We ran r²SCAN on the AlNiCoNb(110) surface [F-43m] (10.4 Å slab) (remark: doubtful) and found that its magnetic moment is 0.25 Bohr magnetons per atom.